First-principles data

With PBEsol on HSE06 geometries, we obtain for S on O's site next to Ta on Hf's site in monoclinic HfO2 (P21/c) (charge -1, spin 1, on the O site with 3 Hf at a mean 2.08 Å, about C1 symmetry, nucleus: Ta with 6 O at 2.14 to 2.24 Å and 1 S at 2.33 Å, part of the defect and with the most spin) (remark: transition-metal guests' couplings missed their lab check; much of the isotropic part may be the PAW potential's error; the PAW potential made test molecules' isotropic parts too large; the orbital term is left out, and may be large; the isotropic part lacks core polarization) an isotropic ¹⁸¹Ta hyperfine coupling a of -215 MHz.